Computed values

According to rVV10, a neutral Se-on-Al antisite (Se_Al) in CrAlSe₃ (space group Cmc2₁, no. 36) (30-atom supercell) (remark: doubtful: the moment doesn't fit the electron count, so bands are partly filled on this k-mesh) has a total magnetization of the cell of 17.89 μ_B and a maximum local spin moment of 2.964 μ_B.
According to r²SCAN+D3(BJ), a substitutional O impurity at the F site (O_F) (1-fold site) in CsSbF₄ (space group C2, no. 5) (substitution level 1/16) has a total magnetization of the cell of 1 μ_B and a maximum local spin moment of 0.185 μ_B.
According to r2SCAN, a neutral O vacancy (3-fold site) in MnWO4 (space group Cmcm) (36-atom cell) (remark: not the ground state) has a total magnetization of the cell of 30 μ_B and a maximum local spin moment of 4.330 μ_B.
At the r²SCAN+D3(BJ) level, a neutral F vacancy (site 2 of 5) in BaAgF5 (space group P-1) (28-atom cell) shows a total magnetization of the cell of 1 μ_B and a maximum local spin moment of 0.514 μ_B.
At the r2SCAN level, Mo substituting for Ge (5-fold site) in Ru2Ge3 (space group P-4c2) (8.33% Mo) shows a total magnetization of the cell of 2 μ_B and a maximum local spin moment of 1.079 μ_B.
At the HISS level, a neutral Ti vacancy in Sr2TiCrO6 (space group Fm-3m) (40-atom cell) shows a total magnetization of the cell of 4 μ_B and a maximum local spin moment of 1.089 μ_B.
According to r²SCAN+D3(BJ), a substitutional Be impurity at the Si site (Be_Si) in akimotoite (MgSiO₃) (space group R3̄, no. 148) (substitution level 1/14) has a total magnetization of the cell of 2 μ_B and a maximum local spin moment of 0.485 μ_B.
At the vdW-DF2 level, a neutral Y vacancy defect (Vac_Y) in YGaF₆ (space group Fm3̄m, no. 225) (32-atom supercell) shows a total magnetization of the cell of 3 μ_B and a maximum local spin moment of 0.411 μ_B.
At the HSE12s level, Zn substituting for Sn in Fe3Sn (space group P63/mmc) (1 in 6) (remark: doubtful: the cells may differ in a second way, such as a distortion that only some of them made, so their differences needn't come from the stated change) shows a total magnetization of the cell of 57.21 μ_B and a maximum local spin moment of 3.387 μ_B.
According to PBEsol, a substitutional vanadium impurity at the Nb site in 2H-NbS₂ (space group P6₃/mmc, no. 194) (substitution level 1/8) (remark: doubtful) has a total magnetization of the cell of 2.308 μ_B.
At the TASK level, a neutral Hg-on-In antisite (Hg_In) in RbHg₂InTe₄ (space group I222, no. 23) (32-atom supercell) (remark: doubtful) shows a total magnetization of the cell of 1 μ_B.
At the HSE06 level, a substitutional Re impurity at the Bi site (Re_Bi) in tetradymite-type Bi₂Te₂Se (space group R3̄m, no. 166) (substitution level 1/14) shows a total magnetization of the cell of 2 μ_B.